First-principles data

| crystal | symmetry | system | functional | remark | result |
|---|---|---|---|---|---|
| 4H-SiC | P63mc | Al on C's site, 4H polytype, charge -1, on the C site with 4 Si at 1.89 Å | DFT-r2SCAN | metastable, as the same atoms form a lower defect | average Bader charge of 4 Si atoms 2.2 Å from the defect center 1.43 e; Si Bader charge (one atom, 3.1 Å from the defect center) 2.70 e; average Bader charge of 10 C atoms 3.2 Å from the defect center -2.74 e; average Bader charge of 2 Si atoms 4.8 Å from the defect center 2.75 e |
| Si0.5Ge0.5(100) with Si–OH and Ge–H on every dimer, alternating sides along the dimer row | - | Si atom (in Cl5Si2; bonded to 3 Cl and Si) of the adsorbed product of the step O-H* + Si2Cl6 → O-Si(SiCl3)Cl2* + HCl (SiCl3 = trichlorosilyl), coverage 0.82 per nm² | r2SCAN on r2SCAN+rVV10 geometries | one random arrangement of the alloy; the product may have lower forms | net Bader charge of the silicon atom in the ground state 2.19 e; Bader atomic charge q(Si) in the core-hole final state, hole charge counted 1.36 e; Bader electron gain ΔN of the adsorbate in response to core ionization (overestimates the transferred charge) 0.11 |
| silanol-terminated SiO2 (α-cristobalite, (101) face) with 4.9 single ≡Si–OH sites per nm² | - | Si atom (in ClH3NSi; bonded to H, N and Cl, and to O of the surface) of the adsorbed product of the step O-SiHCl2* + NH3 → O-SiHCl(NH2)* + HCl (earlier: SiHCl3 binds at O-H and loses Cl as HCl), coverage 0.61 per nm² | r2SCAN on r2SCAN+rVV10 geometries | the product may have lower forms | net Bader charge of the silicon atom in the ground state 2.97 e; Bader atomic charge q(Si) in the core-hole final state, hole charge counted 2.71 e; Bader electron gain ΔN of the adsorbate in response to core ionization (overestimates the transferred charge) 0.23 |
| bare β-Si3N4(0001) | - | Si atom (in C2H8NSi; bonded to 2 H and N, and to N of the surface) of reacted SiH3(NMe2) (split into C2H8NSi (on N and Si) and H (on Si)), coverage 0.67 per nm² | r2SCAN on r2SCAN+rVV10 geometries | the surface is metastable, as it has a lower form; other products may be lower | net Bader charge of the silicon atom in the ground state 2.82 e; Bader atomic charge q(Si) in the core-hole final state, hole charge counted 2.30 e; Bader electron gain ΔN of the adsorbate in response to core ionization (overestimates the transferred charge) 0.43 |
| Si(100)-(2×1) with every dimer capped by one OH and one H, the OH groups aligned on one side of the row | - | surface Si atom (bonded to O and 2 Si, and to O of the adsorbate; 1.4 Å below the adsorbate-free surface's top heavy atom) beside reacted HCHO (inserted into a surface Si-Si bond), coverage 0.85 per nm² | r2SCAN on r2SCAN+rVV10 geometries | the surface is metastable, as it has a lower form; other products may be lower | net Bader charge of the silicon atom in the ground state 1.62 e; Bader atomic charge q(Si) in the core-hole final state, hole charge counted 0.88 e |
| TiTaN2 | I41/amd | Si on Ti's site, an ordered alloy | DFT-r2SCAN | - | net Bader charge of silicon 3.06 e; μ(Si) 0 μ_B; defect relaxation volume -1.6 Å3; shortest Si-N interatomic distance 1.89 Å |
| AlN(0001) with a 3:4 ratio of adsorbed F to top-layer Al | - | Si atom (bonded to 3 C and N) of intact adsorbed SiMe3(NMe2), coverage 1.00 per nm² | r2SCAN on r2SCAN+rVV10 geometries | the slab has an unscreened polarization field; a bond of the surface opens | net Bader charge of the silicon atom in the ground state 2.80 e; Bader atomic charge q(Si) in the core-hole final state, hole charge counted 1.94 e; Bader electron gain ΔN of the adsorbate in response to core ionization (overestimates the transferred charge) 0.14 |
| N3Nb4 | I4/mmm | Si interstitial migration | DFT-r2SCAN | - | q_Bader(Si) at the transition state -0.37 e; magnetic moment of Si at the transition state 0 μ_B; saddle-point relaxation volume 16.7 Å3; closest Si-Nb contact in the saddle-point configuration 2.19 Å; closest Si-N contact in the saddle-point configuration 2.79 Å |
| V2N (divanadium nitride) | P-31m | vacancy-mediated migration of Si, on V's site, paired with a vacancy of V | DFT-r2SCAN | - | Bader charge on Si in the most stable configuration 0.37 e; Si magnetic moment in the lowest-energy configuration 0 μ_B; relaxation volume Ω_rel of the lowest-energy state -0.7 Å3; shortest Si–N interatomic distance in the most stable configuration 1.80 Å |
| clean Rh(111) | - | Si atom (in C2H6Si; bonded to 2 C, and to 3 Rh of the surface) of the adsorbed product of the step SiMe3* → SiMe2* + Me* (earlier: SiMe3(NMe2) dissociates at its bond to NMe2), coverage 1.01 per nm² | r2SCAN on r2SCAN+rVV10 geometries | the product may have lower forms | net Bader charge of the silicon atom in the ground state 2.05 e; Bader atomic charge q(Si) in the core-hole final state, hole charge counted 0.90 e; Bader electron gain ΔN of the adsorbate in response to core ionization (overestimates the transferred charge) 1.55 |
| bare Ge(100) in the p(2×2) buckled-dimer reconstruction | - | Si atom (in I2Si; bonded to 2 I, and to Ge of the surface) of reacted SiI4 (split into I2Si (on Ge) and 2 × I (on Ge)), coverage 0.78 per nm² | r2SCAN on r2SCAN+rVV10 geometries | other products may be lower | net Bader charge of the silicon atom in the ground state 0.58 e; Bader atomic charge q(Si) in the core-hole final state, hole charge counted 0.17 e; Bader electron gain ΔN of the adsorbate in response to core ionization (overestimates the transferred charge) 0.72 |